r2SCAN meta-GGA predicts that Y2NiPt2 (space group Immm) has an interband ε2 (0.5 eV) of 51, an interband ε2 (0.75 eV) of 38, an interband ε2 (1 eV) of 30, an interband ε2 (1.25 eV) of 24, an interband ε2 (1.5 eV) of 24 and an interband ε2 (2 eV) of 20.

r2SCAN meta-GGA gives Ta3MoCr8 (space group P3m1, #156) a permittivity at 633 nm (ε1) of 11 and a permittivity at 633 nm (ε2) of 38.

r2SCAN meta-GGA predicts that Ni6CuZn (space group P-6m2, #187) has an absorption of a small sphere in water (400 to 700 nm) of 18 μm²/μm³ and an absorption of a small sphere in water (700 to 1350 nm) of 3.8 μm²/μm³.

r2SCAN meta-GGA predicts that Ag2PtCl2F4 (space group C2/m, #12) has an electron mass (at 9° from a) of 0.64 m_e, an electron mass (along b) of 1.1 m_e and an electron mass (at 9° from the normal to the ab plane) of 4.2 m_e.